Computed values

Sr₂ZrGeO₆ (Amm2, orthorhombic) | PBE0@PBE | calculated Eg^dir 5.178 eV
Pb₅SSe₂Te₂ (R3m, rhombohedral) | PBE | calculated Eg^dir 0.435 eV
Li₂FCl (P4/mmm, tetragonal) | MS2 | calculated Eg^dir 7.110 eV
GeSi11 (P3m1), on the lattice of SnSi11 | r2SCAN+SOC | calculated Eg^dir 1.525 eV